Compound	Case	Theory	Remark	Result
breaking of the Al-N bond in a cluster model of AlN, AlCl2(H2O)-NH2, on reaction with HCl in the aqueous phase	via initial addition of the incoming ligand to the metal, 1 M etchant as a preformed complex, 3 added explicit waters	PBE0-D3(BJ)/SMD//B3LYP-D4	this method missed its lab check; the metal has fewer neighbors than in many solids, so may react far more easily than its film; the metal may hold too few waters; ωB97M-V's barriers on metals are below measured ones	Gibbs energy barrier at 25 °C (largest rise from the reactants or any minimum reached first) 84.4 kJ/mol; log10 of the Eyring rate per bond in s⁻¹ (25 °C, 1 mol/L of preassociated etchant) -2.0
Zn(OH)(H2O)2-OIn(OH)2(H2O) + HF2⁻ reaction in water (Zn-O cleavage, cluster model of In, Ga, Zn or Sn oxide, e.g. IGZO, ITO)	explicit solvation by 3 further H2O, 1 mol dm⁻³ etchant, mechanism in which the metal first coordinates the new ligand	LC-ωPBE-D3(BJ)/SMD//B3LYP-D4	this method missed its lab check; the metal has fewer neighbors than in many solids, so may react far more easily than its film; the metal may hold too few waters; ωB97M-V's barriers on metals are below measured ones; forms with a further bridge, which can be much lower, were left out	Gibbs energy barrier at 25 °C (largest rise from the reactants or any minimum reached first, even off the path) 31.9 kJ/mol; log10 of the Eyring rate per bond in s⁻¹ (25 °C, 1 mol/L of etchant) 7.2
the aqueous cleavage of the Si-H bond of Si-H at a corner of a ten-atom cage cut from silicon and capped with H, as on a (111) face (a cluster model of silicon) by acid hydrolysis with H3O⁺	3 further explicit waters, etchant at 1 mol/L, direct path with no adduct	ωB97M-V/SMD//B3LYP-D4	this method missed its lab check; probably too high, as the hydronium must stay beside the bond	Gibbs energy barrier at 25 °C (largest rise from the reactants or any minimum reached first) 188.9 kJ/mol; log10 of the Eyring rate per bond in s⁻¹ (25 °C, 1 mol/L of etchant) -20.3; log10 of the second-order Eyring rate constant per bond in L mol⁻¹ s⁻¹ (25 °C, dilute limit) -20.3
neutral Si–O bond hydrolysis in Si(OSiH3)(OH)2–OSiH3 (SiO2 cluster model) in water	no extra explicit waters, [etchant] = 1 mol/L, alternative (non-lowest) associative route	LC-ωPBE-D3(BJ)/SMD//B3LYP-D4	this method missed its lab check	Gibbs energy barrier at 25 °C (largest rise from the reactants or any minimum reached first) 144.7 kJ/mol
In–As bond oxidation in In(OH)2(H2O)-AsH2 (InAs cluster model) by aqueous H2O2	1 further explicit water, etchant at 1 mol/L, a second alternative to the lowest path found, multistep oxidation	LC-ωPBE-D3(BJ)/SMD//B3LYP-D4	this method missed its lab check; the metal has fewer neighbors than in many solids, so may react far more easily than its film; the metal may hold too few waters; ωB97M-V's barriers on metals are below measured ones	Gibbs energy barrier at 25 °C (largest rise from the reactants or any minimum reached first) 159.2 kJ/mol
aqueous cleavage of the Ge-O bond of Ge(GeH3)(OH)2-OGeH3 (a cluster model of germanium's native oxide) by H2O2 (keeping its O-O bond)	explicit solvation by 3 further H2O, 1 mol dm⁻³ etchant, by an associative mechanism	PBE0-D3(BJ)/SMD//B3LYP-D4	this method missed its lab check	Gibbs energy barrier at 25 °C (largest rise from the reactants or any minimum reached first) 76.1 kJ/mol; log10 of the Eyring rate per bond in s⁻¹ (25 °C, 1 mol/L of etchant) -0.5
Si-O scission by OH⁻(aq) in SiF3-OGa(OH)2(H2O) (Ga silicate cluster)	explicit solvation by 3 further H2O, 1 mol dm⁻³ etchant, by an associative mechanism	LC-ωPBE-D3(BJ)/SMD//B3LYP-D4	this method missed its lab check; the vibrations don't confirm a saddle; the metal has fewer neighbors than in many solids, so may react far more easily than its film; the metal may hold too few waters; forms with a further bridge, which can be much lower, were left out	Gibbs energy barrier at 25 °C (largest rise from the reactants or any minimum reached first) 36.0 kJ/mol; log10 of the Eyring rate per bond in s⁻¹ (25 °C, 1 mol/L of etchant) 6.5
the aqueous oxidation of the Si-P bond of Si(OH)3-PH2 (a cluster model of phosphorus-doped silicon) by HO2⁻	3 further explicit waters, etchant at 1 mol/L, multistep oxidation	ωB97M-V/SMD//B3LYP-D4	this method missed its lab check	Gibbs energy barrier at 25 °C (largest rise from the reactants or any minimum reached first) 50.8 kJ/mol; log10 of the Eyring rate per bond in s⁻¹ (25 °C, 1 mol/L of etchant) 3.9; log10 of the second-order Eyring rate constant per bond in L mol⁻¹ s⁻¹ (25 °C, dilute limit) 7.3
the aqueous cleavage of the Si-N bond of SiF3-NHSiH3 (a cluster model of silicon nitride) by water	4 further explicit waters, in pure water, associative path	LC-ωPBE-D3(BJ)/SMD//B3LYP-D4	this method missed its lab check; rough, as its top isn't a saddle; ωB97M-V's Si-N barriers are far below those from measured etch rates	Gibbs energy barrier at 25 °C (largest rise from the reactants or any minimum reached first) 26.7 kJ/mol; log10 of the Eyring rate per bond in s⁻¹ (25 °C, in pure water) 8.1
the aqueous cleavage of the Si-N bond of SiF3-NHSiF3 (a cluster model of silicon nitride) by acid hydrolysis with H3O⁺	3 further explicit waters, etchant at 1 mol/L, associative path	ωB97M-V/C-PCM//B3LYP-D4	this method missed its lab check; probably too high, as the hydronium must stay beside the bond; ωB97M-V's Si-N barriers are far below those from measured etch rates	Gibbs energy barrier at 25 °C (largest rise from the reactants or any minimum reached first) 69.0 kJ/mol; log10 of the Eyring rate per bond in s⁻¹ (25 °C, 1 mol/L of etchant) 0.7
breaking of the Ge-O bond in a cluster model of GeO2, Ge(OH)3-OGe(OH)3, on reaction with F⁻ in the aqueous phase	explicit solvation by 6 further H2O, 1 mol dm⁻³ etchant, by an associative mechanism	r2SCAN-D4/SMD//B3LYP-D4	this method missed its lab check	Gibbs energy barrier at 25 °C (largest rise from the reactants or any minimum reached first) 48.1 kJ/mol; log10 of the Eyring rate per bond in s⁻¹ (25 °C, 1 mol/L of etchant) 4.4
NH3-facilitated water attack on cluster-modeled SiGe (SiH(OH)2-GeH3) with Si-Ge bond rupture in an aqueous medium	explicit solvation by 3 further H2O, 1 mol dm⁻³ etchant, by an associative mechanism	ωB97M-V/SMD//B3LYP-D4	this method missed its lab check; ωB97M-V's barriers for Ge and SiGe are far above those from measured etch rates	Gibbs energy barrier at 25 °C (largest rise from the reactants or any minimum reached first) 52.9 kJ/mol; log10 of the Eyring rate per bond in s⁻¹ (25 °C, 1 mol/L of etchant) 3.5; log10 of the second-order Eyring rate constant per bond in L mol⁻¹ s⁻¹ (25 °C, dilute limit) 3.5
breaking of the Si-N bond in a cluster model of SiCN, SiF3-N(CH3)2, on reaction with H3PO4 in the aqueous phase	3 added explicit waters, c(etchant) = 1 mol/L, associative path instead of the lowest path located	LC-ωPBE-D3(BJ)/SMD//B3LYP-D4	this method missed its lab check; ωB97M-V's Si-N barriers are far below those from measured etch rates	Gibbs energy barrier at 25 °C (largest rise from the reactants or any minimum reached first) 85.2 kJ/mol
wet chemical oxidation of the Si-Si bond in silicon (cluster model SiF3-SiH2OH) by aqueous HO2⁻	with 3 extra water molecules treated explicitly, 1 mol L⁻¹ etchant, oxidation via a multistep mechanism	PBE0-D3(BJ)/SMD//B3LYP-D4	this method missed its lab check	Gibbs energy barrier at 25 °C (largest rise from the reactants or any minimum reached first, even off the path) 51.9 kJ/mol; log10 of the Eyring rate per bond in s⁻¹ (25 °C, 1 mol/L of etchant) 3.7
the aqueous cleavage of the Si-O bond of SiF3-OSn(OH)3 (a cluster model of a silicate of Sn) by HF2⁻	3 further explicit waters, etchant at 1 mol/L, a second alternative to the lowest path found, associative path	ωB97M-V/SMD//B3LYP-D4	this method missed its lab check; the metal has fewer neighbors than in many solids, so may react far more easily than its film; the metal may hold too few waters; forms with a further bridge, which can be much lower, were left out	Gibbs energy barrier at 25 °C (largest rise from the reactants or any minimum reached first) 46.0 kJ/mol
Si–Ge bond oxidation in Si(OH)3-Ge(GeH3)3 (SiGe model cluster) by aqueous HO2⁻	with 3 extra water molecules treated explicitly, 1 mol L⁻¹ etchant, oxidation via a multistep mechanism	ωB97M-V/SMD//B3LYP-D4	this method missed its lab check; a structure keeps a stray imaginary mode; ωB97M-V's barriers for Ge and SiGe are far above those from measured etch rates	Gibbs energy barrier at 25 °C (largest rise from the reactants or any minimum reached first) 34.4 kJ/mol; log10 of the Eyring rate per bond in s⁻¹ (25 °C, 1 mol/L of etchant) 6.8
HF-facilitated water attack on cluster-modeled SiO2 (SiF3-OSiH3) with Si-O bond rupture in an aqueous medium	explicit solvation by 3 further H2O, 1 mol dm⁻³ etchant, by an associative mechanism	DLPNO-CCSD(T)/CBS//B3LYP-D4 plus ωB97M-V/SMD solvation	this method missed its lab check; another of the molecules may react from a side branch more easily	Gibbs energy barrier at 25 °C (largest rise from the reactants or any minimum reached first) 56.1 kJ/mol
aqueous cleavage of the Si-As bond of SiH2(OH)-AsH2 (a cluster model of arsenic-doped silicon) by HF2⁻ with NH4⁺	extra explicit H2O: 3, etchant: 1 mol/L, preassociated, mechanism: associative, path: alternative to lowest found	PBE0-D3(BJ)/SMD//B3LYP-D4	this method missed its lab check	Gibbs energy barrier at 25 °C (largest rise from the reactants or any minimum reached first) 62.8 kJ/mol
the aqueous cleavage of the Si-N bond of SiH(OH)2-NHSiH3 (a cluster model of silicon nitride) by HF with H3PO4	3 further explicit waters, etchant at 1 mol/L, its parts already together, associative path	LC-ωPBE-D3(BJ)/SMD//B3LYP-D4	this method missed its lab check; ωB97M-V's Si-N barriers are far below those from measured etch rates	Gibbs energy barrier at 25 °C (largest rise from the reactants or any minimum reached first) 38.4 kJ/mol; log10 of the Eyring rate per bond in s⁻¹ (25 °C, 1 mol/L of preassociated etchant) 6.1
Si(CH3)(OH)2–OSiH3 + HF (aqueous Si–O cleavage, low-k organosilicate cluster model)	+1 explicit H2O, [etchant] = 1 M, associative route	LC-ωPBE-D3(BJ)/SMD//B3LYP-D4	this method missed its lab check	Gibbs energy barrier at 25 °C (largest rise from the reactants or any minimum reached first) 90.9 kJ/mol; log10 of the Eyring rate per bond in s⁻¹ (25 °C, 1 mol/L of etchant) -3.1
the aqueous cleavage of the Zn-O bond of Zn(OH)(H2O)2-OZn(OH)(H2O)2 (a cluster model of an oxide of In, Ga, Zn or Sn, such as IGZO or ITO) by acetic acid	3 further explicit waters, etchant at 1 mol/L, a path on which the metal first binds the new group	ωB97M-V/SMD//B3LYP-D4	this method missed its lab check; the metal has fewer neighbors than in many solids, so may react far more easily than its film; the metal may hold too few waters; ωB97M-V's barriers on metals are below measured ones; forms with a further bridge, which can be much lower, were left out	Gibbs energy barrier at 25 °C (largest rise from the reactants or any minimum reached first) 35.8 kJ/mol; log10 of the Eyring rate per bond in s⁻¹ (25 °C, 1 mol/L of etchant) 6.5
the aqueous cleavage of the In-P bond of In(OH)2(H2O)-PH2 (a cluster model of InP) by OH⁻	4 further explicit waters, etchant at 1 mol/L, an alternative to the lowest path found, hydrolysis	r2SCAN-D4/SMD//B3LYP-D4	this method missed its lab check; the metal has fewer neighbors than in many solids, so may react far more easily than its film; the metal may hold too few waters; ωB97M-V's barriers on metals are below measured ones	Gibbs energy barrier at 25 °C (largest rise from the reactants or any minimum reached first) 102.9 kJ/mol
oxidation of the Ge–Si bond in SiGe (modeled by the cluster Ge(SiH3)2(OH)-SiH3) by H2O2 combined with HF in aqueous solution	3 additional explicit water molecules, 1 M preassociated etchant, stepwise oxidation	r2SCAN-D4/SMD//B3LYP-D4	this method missed its lab check; ωB97M-V's barriers for Ge and SiGe are far above those from measured etch rates	Gibbs energy barrier at 25 °C (largest rise from the reactants or any minimum reached first) 66.3 kJ/mol; log10 of the Eyring rate per bond in s⁻¹ (25 °C, 1 mol/L of preassociated etchant) 1.2
the aqueous cleavage of the B-O bond of B(OH)F-OSi(OH)3 (a cluster model of borosilicate glass) by H2PO4⁻	3 further explicit waters, etchant at 1 mol/L, associative path	ωB97M-V/C-PCM//B3LYP-D4	this method missed its lab check	Gibbs energy barrier at 25 °C (largest rise from the reactants or any minimum reached first) 44.9 kJ/mol; log10 of the Eyring rate per bond in s⁻¹ (25 °C, 1 mol/L of etchant) 4.9
In–N bond cleavage in In(OH)2(H2O)-NHIn(OH)2(H2O) (a cluster model of InN) by HF2⁻ in aqueous solution	3 addl. explicit H2O, 1 M etchant, alt. path (not lowest found), ligand association at the metal first	PBE0-D3(BJ)/SMD//B3LYP-D4	this method missed its lab check; the metal has fewer neighbors than in many solids, so may react far more easily than its film; the metal may hold too few waters; ωB97M-V's barriers on metals are below measured ones; forms with a further bridge, which can be much lower, were left out	Gibbs energy barrier at 25 °C (largest rise from the reactants or any minimum reached first) 66.3 kJ/mol
the aqueous cleavage of the Al-N bond of AlCl2(H2O)-NH2 (a cluster model of AlN) by H3PO4	3 further explicit waters, etchant at 1 mol/L, a path on which the metal first binds the new group	PBE0-D3(BJ)/SMD//B3LYP-D4	this method missed its lab check; the metal has fewer neighbors than in many solids, so may react far more easily than its film; the metal may hold too few waters; ωB97M-V's barriers on metals are below measured ones	Gibbs energy barrier at 25 °C (largest rise from the reactants or any minimum reached first) 63.0 kJ/mol; log10 of the Eyring rate per bond in s⁻¹ (25 °C, 1 mol/L of etchant) 1.7
oxidation of the Ge–Si bond in SiGe (modeled by the cluster Ge(OH)3-SiH3) by H2O2 combined with HF in aqueous solution	explicit solvation +3 H2O, 1 M etchant, components pre-bound, alternative to the lowest path located, stepwise oxidation	PBE0-D3(BJ)/SMD//B3LYP-D4	this method missed its lab check; rough, as a constrained structure stands in for a saddle; ωB97M-V's barriers for Ge and SiGe are far above those from measured etch rates	Gibbs energy barrier at 25 °C (largest rise from the reactants or any minimum reached first) 72.7 kJ/mol
the aqueous cleavage of the Si-Si bond of SiF-Si under the dimer of a nine-atom cage cut from Si(100) and capped with H (a cluster model of silicon) by water	3 further explicit waters, in pure water, an alternative to the lowest path found, associative path	ωB97M-V/SMD//B3LYP-D4	this method missed its lab check; rough, as a constrained structure stands in for a saddle	Gibbs energy barrier at 25 °C (largest rise from the reactants or any minimum reached first) 102.7 kJ/mol
aqueous reaction Si(OH)3-CH3 + H2O (Si–C cleavage, low-k organosilicate cluster model)	no further explicit waters, etchant at 1 mol/L, direct path with no adduct	r2SCAN-D4/SMD//B3LYP-D4	this method missed its lab check	Gibbs energy barrier at 25 °C (largest rise from the reactants or any minimum reached first) 192.4 kJ/mol; log10 of the Eyring rate per bond in s⁻¹ (25 °C, in pure water) -20.9
H3O⁺-assisted hydrolysis of Si(OH)F2–OSiH3 (a cluster mimicking SiO2) at the Si–O bond in water	explicit solvation +1 H₂O, etchant 1 mol·L⁻¹, associative alternative to the lowest path located	ωB97M-V/C-PCM//B3LYP-D4	this method missed its lab check; with so few waters the barrier may be far off	Gibbs energy barrier at 25 °C (largest rise from the reactants or any minimum reached first) 106.3 kJ/mol
the aqueous cleavage of the Si-N bond of Si(CH3)2(NH2)-NHSiH3 (a cluster model of SiCN) by F⁻ with NH4⁺	3 further explicit waters, etchant at 1 mol/L, its parts already together, an alternative to the lowest path found, associative path	r2SCAN-D4/SMD//B3LYP-D4	this method missed its lab check; ωB97M-V's Si-N barriers are far below those from measured etch rates	Gibbs energy barrier at 25 °C (largest rise from the reactants or any minimum reached first) 76.4 kJ/mol
aqueous cleavage of the Sn-O bond of Sn(OH)3-OIn(OH)2(H2O) (a cluster model of an oxide of In, Ga, Zn or Sn, such as IGZO or ITO) by F⁻	explicit solvation by 3 further H2O, 1 mol dm⁻³ etchant, mechanism in which the metal first coordinates the new ligand	ωB97M-V/C-PCM//B3LYP-D4	this method missed its lab check; the metal has fewer neighbors than in many solids, so may react far more easily than its film; the metal may hold too few waters; ωB97M-V's barriers on metals are below measured ones; forms with a further bridge, which can be much lower, were left out	Gibbs energy barrier at 25 °C (largest rise from the reactants or any minimum reached first) 53.6 kJ/mol; log10 of the Eyring rate per bond in s⁻¹ (25 °C, 1 mol/L of etchant) 3.4